Computed values

[r²SCAN] orthorhombic Rb3TcO3 in Cmcm: electron effective mass = 47.00 electron masses
[r2SCAN+rVV10] triclinic C12H12O2S in P1: electron effective mass = 6.30 electron masses
[r2SCAN+rVV10] monoclinic LiYBr4 in P2/m: electron effective mass = 1.00 electron masses
[r²SCAN] tetragonal CaYbH2Cl2 in P4mm: electron effective mass = 0.64 electron masses
[r²SCAN] SrMnPu2N4 in Cmcm: electron effective mass = 9.90 electron masses
[r²SCAN] monoclinic CaLaGa3S7 in P2_1: electron effective mass = 0.81 electron masses
[r²SCAN] ScZn3P3 in P63/mmc: electron effective mass = 0.73 electron masses
[r2SCAN+rVV10] monoclinic Ag2In2SiSe6 in Cc: electron effective mass = 0.17 electron masses